DFT results

crystal; symmetry; case; theory; remark; result
Cu6SnWSe8; F-43m; Mg on Cu's site; r2SCAN with HSE06 band edges; further charges may be stable; "transition level above valence band (+1/0) 0.85 eV; transition level below conduction band (+1/0) 0.21 eV"
chromium tetraphosphide; C2/c; (13-1) facet, outermost layer P, subsurface 2 P; r2SCAN; -; moment within spheres of topmost atoms (Cr) 2.35 μB
silver indium tungsten oxide; P2/c; indium antisite on the tungsten site; r2SCAN with HSE06 band edges; further charges may be stable; emission width at 300 K (electron capture at charge -1) 0.37 eV
LaAlO3; Cmcm; F on O's site, site 8f at 0 0.31 0.09, in the growth that favours it most; r2SCAN with HSE06 band edges; further charges may be stable; formation energy with Fermi level in mid gap -0.80 eV
2H-molybdenum sulfoselenide; P63mc; fluorine dopant on a sulfur site; r2SCAN+rVV10 with HSE06 band edges; -; "transition level above valence band (+1/0) 0.65 eV; transition level below conduction band (+1/0) 0.71 eV"
α-AlB4Tm; -; neutral boron vacancy, B-rich environment, lattice site 4h, frac. coords 0.11 0.55 0.5; r2SCAN; -; unrelaxed formation energy 3.05 eV
NbO4V; C2/m; (010) facet, outermost layer NbO4V, subsurface NbO4V, from the bulk band edges; r2SCAN+U; -; electron affinity 3.64 eV
BaSr2GaO4F; I4/mcm; (101) surface, ending in half a plane of O2F over Sr; r2SCAN; -; "outer atoms move out from slab middle (F) -0.18 Å; outer atoms move out from slab middle (O) -0.39 Å"